Computed values

Q: What does LDA give for SrGeN2(110) (space group I-42d) (8.0 Å slab) (remark: doubtful: it includes the strain energy of another functional's geometry)?
A: The surface energy γ is 1.32 J/m^2.

Task: estimate the HSE result for ordered Ba0.5Sr0.5Sn2O3 (space group Amm2).
Answer: average volume per atom 19.8 A^3/atom